crystal	symmetry	system	method	net spin within the atom's Voronoi cell [electrons]
monoclinic hafnia	P2_1/c, No. 14	carbon atom occupying an oxygen lattice site next to a tantalum atom occupying a hafnium lattice site, charge +2, spin 1/2, on the O site with 3 Hf at a mean 2.08 Å, about C1 symmetry, nucleus: Hf with 7 O at 2.04 to 2.30 Å, 3.07 Å from the atom with the most spin	DD-PBE0 on HSE06 geometries	0.006